Computed values

Formula; Space group; Method; Remark; Result
BeCdS2(320) surface; Pna2_1; r2SCAN+rVV10; -; γ_surf 0.6 J/m²
CrGaTeO6; P4_2nm; Boltzmann equation in r2SCAN+U; without scattering by spins; "r2SCAN+U anisotropy ratio (max/min) of the lattice thermal conductivity at room temperature 1.13; lattice thermal conductivity κl along the lowest-conductivity direction, calculated with r²SCAN+U at room temperature 25.79 W/mK; directionally averaged κL at room temperature (BTE, r2SCAN+U) 26.93 W/mK"